DFT results

crystal; system; functional; remark; core-level Hf 4f7/2 binding-energy shift (relative to the substrate's own line) [eV]
F/a-HfO2 at 6.7 F atoms nm⁻²; "surface Hf atom (bonded to 7 O, and to F of the adsorbate; 3.8 Å below the adsorbate-free surface's top heavy atom) beside intact adsorbed BF3, coverage 0.84 per nm²"; PBEsol ΔSCF on r2SCAN+rVV10 geometries; "its lab check passed, but had no case like this; one small patch, and a learned potential made the glass; the surface is metastable, as it has a lower form; less sure for a transition metal in a compound"; 0.64